Calculated properties

BaCu2Si(10-10) (space group P63/mmc), 10.7 Å film | optB88-vdW | workfunction: 3.12 eV
HfTiCu(1 1 0) (space group I4mm), 10.7 Å film | HSE06 | workfunction: 3.98 eV
TiTaFeCo(1 1 0) (space group F-43m), 4.2 Å film | vdW-DF2 | workfunction: 3.95 eV
Ti3Mo3Al2(10-10) (space group R32), 8.1 Å film | r2SCAN | workfunction: 3.96 eV
Pd6NiAl2, (001) slab, about 12 Å thick ({110} on the underlying tetragonal axes), with Mg for the outermost Al | HSE06 (remark: doubtful: the cells may be in different spin or electronic states, so their differences needn't come from the stated change) | workfunction: 4.23 eV
MgPtPdAl (space group F-43m), (110) surface, 8.7 Å film | HSE06 | workfunction: 4.49 eV
NbPt6Ni2, (100) slab, about 11 Å thick (on the ordered crystal's own axes), with Ir for the outermost Pt | HSE06 | workfunction: 5.07 eV
La6RhCo2(11-20) (space group P-31m), 13.9 Å film | rMS-RPBEl | workfunction: 2.36 eV
Sc5GeTe4(1 0 0) (space group I4/m), 4.6 Å film | HSE03 | workfunction: 3.49 eV
LuSn2, (001) slab, about 8 Å thick, with Y for the outermost Lu | PBEsol | workfunction: 3.82 eV
Ta2WMoP4 (space group P-6m2), (11-20) surface, 8.1 Å film | r2SCAN+rVV10 | workfunction: 4.47 eV
Ru3CoAl4 (space group I4/mmm), (100) surface, 8.3 Å film | r2SCAN+rVV10 | workfunction: 4.83 eV
SrCuIn3(1 0 0) (space group I4mm), 9.0 Å film | r2SCAN+SOC | workfunction: 3.65 eV
L12 TiAl3 (space group Pm-3m), (111) surface, 9.1 Å film | LDA | workfunction: 4.55 eV
V3Mo8 (space group C2/m), (100) surface, 4.7 Å film | HSE06 | workfunction: 4.22 eV
Pd3Sb2(0 1 0) (space group Ibam), 16.3 Å film | LDA | workfunction: 4.67 eV
YZrB4(11-20) (space group P6/mmm), 9.6 Å film | PBEsol | workfunction: 3.40 eV
SrMgZnGe2(1 0 0) (space group I-4m2), 6.6 Å film | AM05 | workfunction: 3.22 eV
Ir2CoAl4(0001) (space group R-3m), 19.9 Å film | optB86b-vdW | workfunction: 4.57 eV
La2Fe2Al2C (space group C2/m), (010) surface, 10.5 Å film | r2SCAN+rVV10 | workfunction: 3.65 eV
TiV2Ir (space group F-43m), (110) surface, 6.4 Å film | r2SCAN | workfunction: 4.55 eV
SrPd2Sb2 (space group P4/nmm), (100) surface, 6.9 Å film | HSE06 | workfunction: 4.05 eV
ScZr4Co5(1 0 1) (space group P4/mmm), 9.2 Å film | HSE06 | workfunction: 3.59 eV
YbB6 (ytterbium hexaboride) (space group Pm-3m), (1 1 0) slab, 8.7 Å film | N12-SX | workfunction: 5.01 eV [expt.: YbB6 (Pm-3m): work function 3.13 eV (thermionic emission)]